Calculated properties

When an H atom (neighbours Zn at 1.79 Å (which has 5 O), Zn at 1.82 Å (3 O); nearest O at 2.31 and 2.51 Å) at interstitial H (charge 0; as H on metal; nearest metals Zn at 1.8 Å, Zn at 1.8 Å, Zn at 2.8 Å, Ga at 3.1 Å and Ga at 3.1 Å) in amorphous InGaZnO4 of low density (5.53 g/cm³) is calculated with HSE06 on r2SCAN geometries (remark: a learned potential made the glass; the structure isn't a minimum in HSE06; this form is never the stable one in HSE06), the Fermi contact term of the ¹H hyperfine interaction is 782 MHz, the principal value of A(¹H) with the smallest magnitude is 780 MHz, the ¹H A-tensor principal value (middle by absolute value) is 781 MHz and the ¹H hyperfine interaction along the principal axis of strongest coupling is 785 MHz.